{"formula": "Si(110) surface with all other sites capped by H", "case": "band of the bend of SiH bonded to Ge and two Si (4 modes per cell) at the reacting site after the step Si2H6(g) → Si2H5* + H* (at two bonded surface atoms (bare Si and bare Ge)), 1.3 nm² surface cell", "xc": "DFT-PBEsol", "remark": "not checked against measurements; the product may have lower forms", "IR intensity per cell with the field normal to the surface [km/mol]": 2.7}
{"formula": "β-Si₃N₄(0001) with 6.0 NH₂/nm² and 6.0 NH/nm²", "case": "band of the symmetric N-H stretch of weakly hydrogen-bonded NH2 bonded to Si (one mode per cell) at the reacting site after the step N-H* + Hf(NMe2)4 → N-Hf(NMe2)3* + HNMe2, 1.5 nm² surface cell", "xc": "DFT-PBEsol", "remark": "not checked against measurements; the product may have lower forms; rough, from few k-points", "infrared intensity per cell, sum of the two in-plane polarizations [km/mol]": 200}
{"formula": "InGaZnO₄ (amorphous, surface OH: 6.9 nm⁻²)", "case": "band of the rock of SiH3 bonded to O (2 modes per cell) at the reacting site before the step O-H* + O-SiH3* → (O)2SiH2* + H2 (earlier: SiH3(NiPr2) binds at O-H and loses NiPr2 as HNiPr2), 1.2 nm² surface cell", "xc": "r2SCAN+rVV10", "remark": "not checked against measurements; one small patch, and a learned potential made the glass", "IR intensity per cell with the field normal to the surface [km/mol]": 31}
{"formula": "GaN(10-10) fully covered with Ga–NH₂ and N–H groups (one adsorbate per top-layer Ga or N)", "case": "band of the N-H stretch of weakly hydrogen-bonded NH bonded to three Ga (one mode per cell) at the reacting site before the step N-H* + HfCl4 → N-HfCl3* + HCl, 1.0 nm² surface cell", "xc": "DFT-PBEsol", "remark": "not checked against measurements; rough, from few k-points", "infrared intensity per cell, sum of the two in-plane polarizations [km/mol]": 240}
{"formula": "hydroxylated (101) face of α-cristobalite SiO₂ with 4.9 OH nm⁻² present as single silanols", "case": "band of the O-H stretch of OH bonded to Hf (the highest in wavenumber of 3 such; one mode per cell) at the reacting site before the step Hf-O-H* + SiMe3(NMe2) → Hf-O-SiMe3* + HNMe2 (earlier: HfCl4 binds at O-H and loses Cl as HCl, then H2O replaces the grafted group's Cl with OH, releasing HCl (three times)), 1.6 nm² surface cell", "xc": "r2SCAN+rVV10", "remark": "not checked against measurements", "IR intensity per cell with the field normal to the surface [km/mol]": 100}
{"formula": "bare monoclinic ZrO2(-111)", "case": "band of the Zr-O stretch of O bonded to Mo and Zr (mixed with the Mo-O stretch of O bonded to Mo and three Zr; Mo-Cl stretch of Cl bonded to Mo; one mode per cell) at the reacting site after the step MoO2Cl2 → MoO2Cl* + Cl*, 1.3 nm² cell", "xc": "rev-vdW-DF2", "remark": "not checked against measurements; the product may have lower forms", "IR intensity per cell with the field normal to the surface [km/mol]": 29}
{"formula": "clean Rh(111)", "case": "band of the bend of CH bonded to two C and Rh (the 5th highest in wavenumber of 6 such; 2 modes per cell) at the reacting site after the step RuCp2 → Ru(C5H5)* + C5H5*, 1.0 nm² surface cell", "xc": "r2SCAN+rVV10", "remark": "not checked against measurements; the product may have lower forms", "IR intensity per cell with the field normal to the surface [km/mol]": 0.1}
{"formula": "bare Ir(111)", "case": "band of the skeletal bend at N bonded to two C and two Ir (mixed with the skeletal bend at Ir bonded to 9 Ir and N; the 3rd highest in wavenumber of 3 such; one mode per cell) at the reacting site after the step Ti(NMe2)4 → Ti(NMe2)3* + NMe2*, 1.0 nm² cell", "xc": "DFT-PBEsol", "remark": "not checked against measurements; the product may have lower forms", "IR intensity per cell with the field normal to the surface [km/mol]": 0.0}